Calculated properties

| formula | space group | functional | remark | mixing enthalpy with respect to Cm W2V2S5Te3 and Cm W2Ti2S5Te3 [meV atom⁻¹] |
|---|---|---|---|---|
| W2TiVS5Te3 | Cm | LDA | doubtful: it includes the strain energy of another functional's geometry | 4.217 |